Computed values

A Sn dopant on a Ga site (Sn_Ga) (site 1 of 2) in rhombohedral In₅Ga₂P₇ (space group R3m, no. 160) (1/6 substitution) was studied in r²SCAN (remark: doubtful), where its net spin magnetization integrated over the cell equals 0.375 μB and its highest spin magnetic moment among all atomic sites equals 0.060 μB.
Within mTASK, a Cl dopant on an O site (Cl_O) (site 2 of 3) in monoclinic ZrMoO₅ (space group C2/c, no. 15) (1/20 substitution) is found to have a net spin magnetization integrated over the cell of 0.997 μB and a highest spin magnetic moment among all atomic sites of 0.860 μB.
Within GGA-PBEsol, Si substituting for Al in NaMg2AlS4 (space group I-42m) (1 in 8) (remark: doubtful: the moment doesn't fit the electron count, so bands are partly filled on this k-mesh) is found to have a net spin magnetization integrated over the cell of 0.750 μB and a highest spin magnetic moment among all atomic sites of 0.167 μB.
Neutral O at an interstitial site (Oᵢ) in cubic MnCr₂Se₄ (space group Fd3̄m, no. 227) (28-atom host supercell) was studied in LDA+U, where its net spin magnetization integrated over the cell equals 44 μB and its highest spin magnetic moment among all atomic sites equals 4.511 μB.
Within mBEEF, a Bi dopant on a Se site (Bi_Se) in triclinic CoSeBr (space group P1̄, no. 2) (1/12 substitution) is found to have a net spin magnetization integrated over the cell of 1 μB and a highest spin magnetic moment among all atomic sites of 0.526 μB.
A S dopant on a Br site (S_Br) in anti-K2NiF4-type K₄OBr₂ (1/10 substitution) was studied in TASK, where its net spin magnetization integrated over the cell equals 1 μB and its highest spin magnetic moment among all atomic sites equals 0.177 μB.
A Lu dopant on a Pb site (Lu_Pb) in alpha-plumbic oxide (1/16 substitution) was studied in GGA-PBEsol, where its net spin magnetization integrated over the cell equals 1.024 μB and its highest spin magnetic moment among all atomic sites equals 0.238 μB.
A neutral O-site vacancy (V_O) (site 5 of 5) in triclinic AgSe₂O₅ (space group P1̄, no. 2) (32-atom host supercell) was studied in TM, where its net spin magnetization integrated over the cell equals 0.001 μB and its highest spin magnetic moment among all atomic sites equals 0.000 μB.
An Au dopant on a Si site (Au_Si) in alpha-cristobalite silicon(IV) oxide (with 25% gold) was studied in TASK, where its net spin magnetization integrated over the cell equals 0.999 μB and its highest spin magnetic moment among all atomic sites equals 0.214 μB.
Within LMBJ, an In dopant on a Ge site (In_Ge) (site 1 of 2) in tetragonal ordered Sn₀.₀₆₂₅Ge₀.₁₂₅Si₀.₈₁₂₅ (space group P4̄2m, no. 111) (1/4 substitution) (remark: doubtful) is found to have a net spin magnetization integrated over the cell of 0.333 μB and a highest spin magnetic moment among all atomic sites of 0.037 μB.
A neutral Al interstitial in CsAlC2O6 (space group R-3) (40-atom cell) was studied in LDA, where its net spin magnetization integrated over the cell equals 1 μB and its highest spin magnetic moment among all atomic sites equals 0.802 μB.
A B dopant on a Si site (B_Si) (6-fold site) in benitoite-type BaSi₄O₉ (1/8 substitution) was studied in LAK, where its net spin magnetization integrated over the cell equals 1 μB and its highest spin magnetic moment among all atomic sites equals 0.594 μB.
Within GGA-PBEsol, Cs substituting for Ba in BaTiO3 (space group Amm2) (1 in 8) (remark: doubtful) is found to have a net spin magnetization integrated over the cell of 0.307 μB and a highest spin magnetic moment among all atomic sites of 0.021 μB.
Within GAM, a Ta dopant on a Hf site (Ta_Hf) in rhombohedral GeHfO₃ (space group R3m, no. 160) (1/9 substitution) is found to have a net spin magnetization integrated over the cell of 0.999 μB and a highest spin magnetic moment among all atomic sites of 0.588 μB.
Within PBEsol+SOC, a Mn dopant on a Sc site (Mn_Sc) in cubic Sc₄C₃ (space group I4̄3d, no. 220) (1/16 substitution) is found to have a net spin magnetization integrated over the cell of 3.998 μB, a highest spin magnetic moment among all atomic sites of 2.858 μB and a maximum absolute m_orb over all atomic sites of 0.021 μB.
Within r²SCAN, an In dopant on an Ir site (In_Ir) (site 3 of 3) in orthorhombic WIr₂Co (space group Amm2, no. 38) (1/16 substitution) (remark: doubtful) is found to have a net spin magnetization integrated over the cell of 8.787 μB.
Within MS-B86bl, a neutral In-site vacancy (V_In) (next to 3 P and 1 Sb) in trigonal In₂Ga₄P₃Sb₃ (space group P3m1, no. 156) (48-atom host supercell) (remark: doubtful: the moment doesn't fit the electron count, so bands are partly filled on this k-mesh) is found to have a net spin magnetization integrated over the cell of 0.776 μB and a highest spin magnetic moment among all atomic sites of 0.069 μB.
Within HSE, a neutral Al vacancy in Ga2AlP3 (space group Cc) (48-atom cell) (remark: doubtful) is found to have a net spin magnetization integrated over the cell of 3 μB.
Within HSE, Nb substituting for Ca in CaF2 (space group Fm-3m) (7.69% Nb) (remark: doubtful: a missing or small moment may come from starting with too little spin, or none) is found to have a net spin magnetization integrated over the cell of 1 μB and a highest spin magnetic moment among all atomic sites of 0.781 μB.
A S dopant on a N site (S_N) (site 1 of 3) in orthorhombic SrMg₂CrN₄ (space group Pmn2₁, no. 31) (1/16 substitution) was studied in r2SCAN+rVV10, where its net spin magnetization integrated over the cell equals 1 μB and its highest spin magnetic moment among all atomic sites equals 0.780 μB.
A Ni dopant on a Te site (Ni_Te) in orthorhombic TeO₂ (tellurium(IV) oxide) (space group P2₁2₁2₁, no. 19) (with 25% nickel) was studied in r²SCAN, where its net spin magnetization integrated over the cell equals 2 μB and its highest spin magnetic moment among all atomic sites equals 1.657 μB.
Mo substituting for Pt (site 3 of 3) in PtS (space group P42/m) (1 in 16) was studied in rVV10, where its net spin magnetization integrated over the cell equals 3.925 μB and its highest spin magnetic moment among all atomic sites equals 2.600 μB.
A neutral K-site vacancy (V_K) in orthorhombic K₂CuPbN₆O₁₂ (space group Fmmm, no. 69) (44-atom host supercell) was studied in HSEsol, where its net spin magnetization integrated over the cell equals 3 μB.
Within PBEsol+U+D3, a Cu dopant on a Mg site (Cu_Mg) (site 3 of 3) in monoclinic Mg₃Cd₂Zn₂O₇ (space group Cm, no. 8) (1/9 substitution) is found to have a net spin magnetization integrated over the cell of 1 μB and a highest spin magnetic moment among all atomic sites of 0.679 μB.